Sc4Ni2RuIn (R-3m); r2SCAN meta-GGA; wavelength (dip in reflectance): 670 nm; reflectance (dip in reflectance): 37 %
Y2Pt3InGa4 (P-4m2); r2SCAN meta-GGA; field gradient Vzz (Y): 5.63 ×10²¹ V/m²; field gradient's asymmetry (Y): 0.02; field gradient Vzz (In): -3.74 ×10²¹ V/m²; field gradient's asymmetry (In): 0.00; quadrupole coupling size (In): 69.7 MHz; highest NQR line (In): 11.6 MHz
V6MoFe5 (Immm); r2SCAN meta-GGA; site moments (Mo): 0.58 μB
Sr2(BO3)Br (P-3m1); r2SCAN meta-GGA; formation energy: -2.97 eV/atom
Sc2PdSi3 (P6/mmm); r2SCAN meta-GGA; field gradient Vzz (Pd): 3.83 ×10²¹ V/m²; field gradient's asymmetry (Pd): 0.00; quadrupole coupling size (Pd): 61.1 MHz; highest NQR line (Pd): 18.3 MHz; field gradient Vzz (Si): -1.62 ×10²¹ V/m²; field gradient's asymmetry (Si): 0.06
Fe2Ni3Rh3 (Pmmm); r2SCAN meta-GGA; states at the Fermi level per eV per atom of its element (Fe 3d): 0.30; states at the Fermi level per eV per atom of its element (Ni 3d): 0.56; states at the Fermi level per eV per atom of its element (Rh 4d): 0.70
ordered LaGa1.5Al2.5 (Ibam); r2SCAN meta-GGA; wavelength (dip in reflectance): 510 nm; reflectance (dip in reflectance): 58 %
CaLaAl2 (Amm2); r2SCAN meta-GGA; resistivity times mean free path along worst axis: 28.3 ×10⁻¹⁶ Ω m²